Compound  Space group  System  Method  Remark  Result
TiSnBa2O6  Fm-3m, no. 225  P-for-O substitution, 4.17% P doping  DFT (r2SCAN)  -  calculated largest spacing between adjacent energy levels near the Fermi level 1.548 eV; calculated energy gap between occupied and unoccupied states 0.000 eV
Au2ScMg(110) surface  Fm-3m, no. 225  t_film = 9.3 Å  DFT-PBEsol  -  surface energy per unit area 1.20 J m-2
Mg6S5Se  C222, no. 21  -  hybrid DFT (HSE06)  doubtful  directionally averaged hole effective mass (harmonic mean) 0.685 m0
niobium gallium carbide MAX phase(11-20) surface  -  t_film = 7.8 Å  DFT-PBEsol  -  surface energy per unit area 2.75 J m-2
Cs2YbCl4  I4/mmm  (100) surface, 5.3 Å film  HISS  -  calculated minimum vertical band gap 3.444 eV
AgMgCsSe2  C2/m, no. 12  -  hybrid DFT (HSE06)  -  calculated largest spacing between adjacent energy levels near the Fermi level 3.083 eV; calculated energy gap between occupied and unoccupied states 3.083 eV
RuTi3(010) surface  Immm, no. 71  t_film = 8.9 Å  DFT (r2SCAN)  -  calculated electronic band gap 0.00 eV
LaPtI  P-3m1  sheet, 2 layers  HSE06+D3  -  calculated electronic band gap 1.49 eV
PdK2S2(100) surface  Immm, no. 71  t_film = 9.0 Å  r2SCAN+D3(BJ)  -  surface energy per unit area 1.13 J m-2
YNiZn11  P-1  neutral Ni-on-Zn antisite (next to 10 Zn), 26-atom cell, from the pure elements  DFT (r2SCAN)  -  defect formation energy -0.39 eV
La5Se4S  I4/mmm, no. 139  -  DFT-PBEsol  -  incompressibility 79 GPa
zinc hexafluorostannate (ZnSnF6)  R-3, no. 148  -  DFT (LDA)  -  calculated largest spacing between adjacent energy levels near the Fermi level 3.751 eV; calculated energy gap between occupied and unoccupied states 3.751 eV
CdBeSe2  I-42d, no. 122  -  HSEsol  -  calculated minimum vertical band gap 2.679 eV
Sn2Nb2ZrHf  I4mm, no. 107  -  BLYP  doubtful: it includes the strain energy of another functional's geometry  ΔEf -0.16 eV atom⁻¹
B2 RuTi  Pm-3m, no. 221  Mo-for-Ti substitution, site fraction 1/16  DFT-PBEsol  -  electronic density of states near the Fermi level (within about 0.4 eV) 0.404 states/eV per atom
SnNa4Se4(001) surface  P-42_1c, no. 114  t_film = 10.9 Å  HSEsol  -  calculated minimum vertical band gap 2.556 eV